First-principles data

HSE06 hybrid DFT gives the complex formed by a vacancy and interstitial hydrogen in silicon-I (lowest-energy structure taken separately for each charge) (remark: the spin is unsure; a charge isn't stable at this strain) an E_v-referenced 0/-1 charge-state transition energy at -2% biaxial strain in the (001) plane, most favourable orientation of 0.954 eV.

ωB97M-V//r²SCAN+rVV10 predicts that SiCl4 adsorbed on a-Si2N2O (NH2: 1.7 nm⁻², OH: 3.4 nm⁻², NH: 3.4 nm⁻²) (A = 1.18 nm² per cell) (remark: not checked against measurements; one patch of a glass that a learned potential made; the slab has a lower form) has an adsorption energy for molecular (undissociated) adsorption, negative if favourable of -0.49 eV.

GGA-PBEsol gives rutile TiO2 with 1 Sn for Ti in 8 formula units ((110) film at +2% biaxial strain, space group Cm, the ideal rutile cell's axes a ≤ b, single domain at 0 K and fixed strain) (remark: the same calculation in r2SCAN+rVV10 missed its lab check; the cell is polar, so this may be a frozen ferroelectric's response; undoped rutile TiO2 comes out much too soft) an average static dielectric constant of 129, an out-of-plane ε(0) of 99.0, a static dielectric tensor component ε_aa of 97.2, a static relative permittivity along the b axis of 97.2 and a static relative permittivity along the c axis of 193.

r²SCAN-D4//ωB97X-D3(BJ) predicts that NH2⁻ formation from BH2(NH2) by gas-phase DEA with loss of neutral BH2 (remark: not checked against measurements) has a 0 K thermochemical limit for the reaction of 5.25 eV.

r2SCAN meta-GGA gives the 10 O atoms (those within 4 Å of the defect) at an O vacancy (charge 0; the missing O was bonded to 3 In and 1 Ga; nearest metals Ga at 1.5 Å, In at 1.8 Å, In at 2.3 Å, In at 2.8 Å and In at 3.8 Å) in amorphous mixed oxide of indium, gallium and zinc in the atomic proportions 4:1:1 (remark: not checked against measurements; a learned potential made the glass) a mean O 1s binding energy shift in the initial-state approximation, relative to the same atoms without the defect of -0.01 eV.

RPBE + defect scattering theory gives Ti vacancy in Ti5Si3 (P63/mcm) (the 6g Ti site) (remark: not checked against measurements; only the initial slope, as a whole at.% may add far less) a direction-averaged residual resistivity per atomic percent in the dilute limit of 64.3 μΩ cm per at.%.

scalar-relativistic LDA gives a neutral Zn atom interacting with a neutral Sb atom in vacuum (lowest state identified, atoms colliding head-on, vs. initial relative kinetic energy) (remark: not checked against measurements) a r_min(E = 1000 eV) of 0.634 Å and a r_min(E = 3000 eV) of 0.4566 Å.

r²SCAN-D4//ωB97X-D3(BJ) gives the gas-phase dissociation AlCl(OiPr) → Al(OiPr) + Cl (remark: not checked against measurements) a BDE at 0 K of 3.28 eV.